Within PBEsol, the (100) facet of CeCoGe in #129 (6.1 Å slab) is found to have a specific surface energy of 1.28 J/m2. The (100) surface of La4CoTe2 in I4/mmm (4.8 Å film) was studied in PBEsol, where its specific surface energy equals 0.70 J/m2. Within HSE06+D3(BJ), an Au atom occupying a Te lattice site in hexagonal GaTe (1 in 16) (remark: doubtful: it includes the strain energy of another functional's geometry) is found to have an energy of substitution of 2.19 eV. Within HISS, Ti4FeZn in #123 is found to have a density of states within about 0.2 eV of the Fermi energy of 0.437 states/eV per atom. A neutral Cu-on-Tl antisite defect (CuTl) in CuTl2PbN6O12 in #69 (44-atom supercell, elemental reference states) was studied in r2SCAN, where its E_form equals 2.18 eV. La3Rh4Ga2 in C2/m was studied in r2SCAN, where its formation energy equals -0.83 eV/atom. Within HSE06, a N-for-O substitution (NO) in AcOH in #216 (1 of 8 replaced) is found to have a calculated largest gap near E_F of 2.546 eV, a total magnetic moment per cell of 1 μ_B and a maximum atom-resolved spin moment of 0.557 μ_B. A neutral Te vacancy defect (VTe) in ordered GeS0.5Te0.5 in #9 (supercell of 32 atoms) was studied in HISS+SOC, where its calculated largest gap near E_F equals 0.510 eV and its calculated HOMO-LUMO gap equals 0.510 eV.